{"formula": "L12 Pt3Ag", "case": "Sc_Ag, 1-in-8 replacement", "xc": "AM05", "remark": "doubtful: it includes the strain energy of another functional's geometry", "substitution energy [eV]": -4.18}
{"formula": "L12 Ni3Fe", "sg": "Pm-3m", "case": "Al_Ni, 1-in-24 replacement", "xc": "SevenNet-0 (machine-learned potential)", "substitution energy [eV]": -1.11}
{"formula": "tetragonal Pd8Zn2P", "sg": "P4/mmm", "case": "Hg_Zn, 1-in-8 replacement", "xc": "r²SCAN", "substitution energy [eV]": 0.72}
{"formula": "monoclinic Lu2TiSiO7", "sg": "Cm", "case": "S_O (site 3 of 5), 1-in-21 replacement", "xc": "GGA-PBEsol", "substitution energy [eV]": 3.76}
{"formula": "monoclinic gadolinium pyrogermanate (Gd2Ge2O7)", "sg": "C2/m", "case": "S_O (site 3 of 3), 1-in-21 replacement", "xc": "r²SCAN", "substitution energy [eV]": 2.70}
{"formula": "orthorhombic Y3Sc2In2N7", "sg": "Imm2", "case": "Sn_In (site 2 of 2), 1-in-4 replacement", "xc": "PET-MAD-S 1.6+D3(BJ) (machine-learned potential)", "substitution energy [eV]": 0.20}
{"formula": "orthorhombic SrAg2GeS4", "sg": "I222", "case": "Cu_Ag, 1-in-8 replacement", "xc": "PET-OMAD-S+D3(BJ) (machine-learned potential)", "substitution energy [eV]": -0.12}
{"formula": "Rh2O3(II)-type iron(III) oxide", "case": "Zn_Fe, 1-in-16 replacement", "xc": "BEEF-vdW", "remark": "doubtful: it includes the strain energy of another functional's geometry", "substitution energy [eV]": -0.70}
{"formula": "monoclinic monocalcium aluminate (CaAl2O4)", "sg": "P21/m", "case": "H_O (site 3 of 4), 1-in-16 replacement", "xc": "GGA-PBEsol", "substitution energy [eV]": 7.26}
{"formula": "monoclinic Cd3SbBr3", "sg": "Pm", "case": "Ga_Cd (site 1 of 3), 1-in-12 replacement", "xc": "GGA-PBEsol", "remark": "doubtful", "substitution energy [eV]": 0.84}
{"formula": "tetragonal NbIr", "sg": "P4/mmm", "case": "Ca_Nb, 1-in-16 replacement", "xc": "r²SCAN", "remark": "doubtful", "substitution energy [eV]": 1.93}
{"formula": "tetragonal beryllium oxide (BeO)", "sg": "P42/mnm", "case": "Br_O, 1-in-32 replacement", "xc": "HSE", "remark": "doubtful: it includes the strain energy of another functional's geometry", "substitution energy [eV]": 12.31}
{"formula": "tetragonal ZrIr2In", "sg": "I4/mmm", "case": "Al_In, 1-in-8 replacement", "xc": "r²SCAN", "substitution energy [eV]": -1.08}
{"formula": "Mo5Sb4", "sg": "I4/m", "case": "Sn substituting for Sb, 1 in 12", "xc": "r2SCAN+rVV10+SOC", "remark": "doubtful: it includes the strain energy of another functional's geometry", "substitution energy [eV]": 0.17}
{"formula": "La6GeAs3S2", "sg": "P-1", "case": "Si substituting for As (site 2 of 2), 1 in 9", "xc": "HSE", "remark": "doubtful: it includes the strain energy of another functional's geometry", "substitution energy [eV]": 2.34}
{"formula": "tetragonal STO", "sg": "I4/mcm", "case": "Ca_Ti, 1-in-8 replacement", "xc": "PET-OMat-S (machine-learned potential)", "substitution energy [eV]": 5.99}
{"formula": "delafossite CuAlO2", "sg": "R-3m", "case": "W substituting for Al, 1 in 13", "xc": "GGA-PBEsol", "substitution energy [eV]": 6.27}
{"formula": "triclinic AuSiAs", "sg": "P1", "case": "Sn_Si (site 2 of 2), 1-in-12 replacement", "xc": "vdW-DF-C09", "remark": "doubtful: it includes the strain energy of another functional's geometry", "substitution energy [eV]": 0.41}
{"formula": "rhombohedral ordered Cd0.25Hg0.75Se0.75Te0.25", "sg": "R3m", "case": "Zn_Hg, 1-in-12 replacement", "xc": "HSE", "substitution energy [eV]": -0.94}
{"formula": "tetragonal BaMg6Sn2", "sg": "P4/mmm", "case": "Al_Mg (14-fold site), 1-in-24 replacement", "xc": "GGA-PBEsol", "remark": "doubtful", "substitution energy [eV]": 0.21}
{"formula": "tetragonal Zr3In2Al", "sg": "P4/mmm", "case": "Zn_Al, 1-in-4 replacement", "xc": "r2SCAN+SOC", "remark": "doubtful: it includes the strain energy of another functional's geometry", "substitution energy [eV]": 0.48}
{"formula": "Ti4C2SSe", "sg": "P-6m2", "case": "As substituting for S, 1 in 4", "xc": "r2SCAN+SOC", "substitution energy [eV]": 1.75}
{"formula": "monoclinic lanthanum metaborate (LaB3O6)", "sg": "C2/c", "case": "H_O (site 1 of 3), 1-in-36 replacement", "xc": "r²SCAN", "substitution energy [eV]": 6.87}
{"formula": "rhombohedral MgMnIn4Se8", "sg": "R3m", "case": "Bi_Se (next to 3 In and 1 Mg), 1-in-16 replacement", "xc": "DFT-LDA", "remark": "not the ground state; doubtful: it includes the strain energy of another functional's geometry", "substitution energy [eV]": 2.20}
{"formula": "tetragonal magnesium aluminate (MgAl2O4)", "sg": "I41/amd", "case": "Ge_Mg, 1-in-4 replacement", "xc": "HSE", "remark": "doubtful: it includes the strain energy of another functional's geometry", "substitution energy [eV]": 6.11}
{"formula": "orthorhombic Ag2BiSbSe4", "sg": "Imma", "case": "As_Se (next to 3 Ag, 1 Bi and 2 Sb), 1-in-16 replacement", "xc": "rev-vdW-DF2", "remark": "doubtful: it includes the strain energy of another functional's geometry", "substitution energy [eV]": 0.82}
{"formula": "orthorhombic CsHg2InSe4", "sg": "I222", "case": "S_Se, 1-in-16 replacement", "xc": "GGA-PBEsol", "substitution energy [eV]": -0.07}
{"formula": "Nb3VGa2C2", "sg": "P3m1", "case": "Ge substituting for Ga (next to 6 Ga, 3 Nb and 3 V), 1 in 8", "xc": "r2SCAN+SOC", "remark": "doubtful: it includes the strain energy of another functional's geometry", "substitution energy [eV]": 0.09}
{"formula": "orthorhombic Sr2CuNi3Sb4", "sg": "C222", "case": "Ag_Ni (5-fold site), 1-in-9 replacement", "xc": "HSE", "substitution energy [eV]": 0.57}
{"formula": "sodalite-type Sr4Al6O12S", "case": "Sn_Al, 1-in-12 replacement", "xc": "r2SCAN+D3(BJ)", "substitution energy [eV]": 6.41}
{"formula": "tetragonal cadmium diarsenide (CdAs2)", "sg": "I4122", "case": "Ag_As, 1-in-16 replacement", "xc": "PET-MAD-S 1.6 (machine-learned potential)", "substitution energy [eV]": 1.88}
{"formula": "hexagonal YAlCO", "sg": "P63mc", "case": "As_C, 1-in-8 replacement", "xc": "GGA-PBEsol", "substitution energy [eV]": 0.20}